Calculated properties

formula & space group & case & functional & remark & result \\
\hline
Ir on Cu's site in amorphous Cu50Ta50 & - & mean over sites & RPBE on r²SCAN geometries & not checked against measurements; a learned potential made the glass; only 2 sites gave a value & E_sub with μ_Ir and μ_Cu set to the bulk elements -1.29 eV \\
adsorbed SiCl3N(CH3)2 on Si-terminated C54-TiSi2(111) & - & - & rev-vdW-DF2 & - & zero-point energy change on adsorption (ΔZPE) 0.02 eV; Bader charge on the adsorbate (net) -0.01 e; work function shift on adsorption at 1 adsorbate per 1.36 nm² -0.32 eV; harmonic ν_max of the adsorbate 3028 1/cm \\
SiO2/4H-SiC(11-20) stack & - & Si atom (bonded to 3 O at 1.63 to 1.64 Å and 1 Si at 2.46 Å; 1.4 Å from the defect's centre; 3.8 Å into the amorphous SiO2 from the interface) at an O vacancy (charge 0; 4.0 Å into the amorphous SiO2 from the interface) in a stack & HSE06 ΔSCF & atoms' shifts narrowly missed their lab check; one small model of the interface; the frozen core made Si's shifts 12% too large in test molecules & Si 2p core-level shift relative to the same atom in the defect-free structure -0.59 eV \\
clean Ru(0001) surface & - & reaction Hf(NMe2)4 → Hf(NMe2)3* + NMe2* (Hf(NMe2)4 = tetrakis(dimethylamido)hafnium) at a full inhibitor layer of methoxytrimethylsilane (bound by SiMe3(OMe) → SiC4H11O* + ½ H2; 2.5 per nm²), surface cell area 1.57 nm², p = 10 Pa & transition-state theory on r²SCAN+rVV10 & not checked against measurements; from a constrained structure, not a true saddle; the inhibitors move aside, over an unknown barrier; the product can fall back, so it assumes a further step that takes 1 s; with estimated vibrations & log10(r_net / s⁻¹) per site at 150 °C, competing reactions neglected -17.5; log10(r_net / s⁻¹) per site at 250 °C, competing reactions neglected -18.0; log10(r_net / s⁻¹) per site at 350 °C, competing reactions neglected -18.3 \\
gaseous ZrH2F⁻ & - & triplet, anion of: fluorodihydridozirconium & B2GP-PLYP-D3(BJ)//ωB97X-D3(BJ) & the singlet is spin-contaminated, so the true gap may differ much; a ground state's spin is unsure & singlet–triplet electronic energy gap (ES − ET) -0.04 eV \\
SiO2 on Si(110) & - & Si atom (bonded to 2 O at 1.64 to 1.67 Å and 2 Si at 2.33 to 2.38 Å; 2.4 Å from the defect's centre; 0.8 Å into the Si from the interface) at a Si vacancy (charge -1; spin moment 1 μB; 1.0 Å into the Si from the interface) in a stack & HSE06 ΔSCF & atoms' shifts narrowly missed their lab check; one small model of the interface; the mean of any spin-split line; the frozen core made Si's shifts 12% too large in test molecules & Si 2p core-level shift relative to the same atom in the defect-free structure 0.69 eV \\
gas-phase reaction e + ZrHCl → ZrH + Cl⁺ + 2e & - & - & B2GP-PLYP-D3(BJ)//ωB97X-D3(BJ) & not checked against measurements; a ground state's spin is unsure & thermodynamic threshold energy at 0 K 18.20 eV \\
TiO2 in the rutile structure with P on 2 of the Ti sites and N on 2 of the O sites in 8 formula units & - & lowest-energy arrangement identified, unstressed, C2, a ≤ b in the ideal rutile setting, single-domain constant-strain response at 0 K & r²SCAN+rVV10 with PBEsol's Born charges and ε∞ & this method missed its lab check; the rutile cell is partly reconstructed; the cell is polar, so this may be a frozen ferroelectric's response; undoped rutile TiO2 comes out much too soft & c-axis large-signal dielectric constant κ for a ±1 MV/cm field swing 50.4; induced polarization along c at 1 MV/cm 4.37 μC cm⁻²; stored energy density at 1 MV/cm along the c axis 2.17 J/cm³ \\
clean Cu(111) surface & - & reaction CoCp2 → Co(C5H5)* + C5H5* (CoCp2 = bis(cyclopentadienyl)cobalt) at a full inhibitor layer of acetylacetone (enol) (bound by Hacac → C5H7O2* + ½ H2; 2.7 per nm²), less one molecule per cell,, lateral cell area: 1.48 nm² & optB88-vdW//r²SCAN+rVV10 & not checked against measurements; the inhibitors move aside, over an unknown barrier & reaction energy from the separated reactants to the adsorbed products -0.98 eV \\
reaction Al(N(CH3)2)(C2H5)2* → Al(N(CH3)2)(C2H5)* + C2H5* on Al-terminated Al3Ta(110) & - & - & harmonic transition-state theory on rev-vdW-DF2 & this method missed its lab check on barriers; no saddle was found on the path & base-10 logarithm of the forward reaction rate constant in s⁻¹ at 200 °C 12.1; base-10 logarithm of the forward reaction rate constant in s⁻¹ at 300 °C 12.4; base-10 logarithm of the forward reaction rate constant in s⁻¹ at 400 °C 12.7; log10 of the reverse reaction rate per site in s⁻¹ at unit coverages and 300 °C 11.5; log10 of the reactive sticking coefficient at 300 °C 0.0 \\
calcium-doped tetragonal HfO2 (space group P42/nmc) with Ca on 3.12% of its cation sites and compensating vacancies on 1.56% of its O sites & - & epitaxially strained to the (001) plane of the polar phase at -3% biaxial strain, in its own lowest-energy orientation, single Hf31CaO63 SQS & HSE06 on r²SCAN+rVV10 geometries & not checked against measurements & HOMO energy relative to the polar Pca2_1 film, anion-aligned 0.00 eV; conduction-band-minimum shift from the polar Pca21 film's value, anion-aligned 0.47 eV \\
monoclinic HfO2 & P21/c, monoclinic & B-for-Hf substitution (BHf), charge +1, spin 1, about C1 symmetry, nucleus: Hf with 7 O at 2.03 to 2.20 Å, 4.39 Å from the atom with the most spin & HSE06 & a lower, rearranged state exists; the isotropic part lacks core polarization & ¹⁷⁷Hf A-tensor eigenvalue of smallest magnitude -11.2 MHz; ¹⁷⁷Hf A-tensor eigenvalue of intermediate magnitude -11.9 MHz; ¹⁷⁷Hf principal hyperfine coupling constant (largest in magnitude) -12.7 MHz \\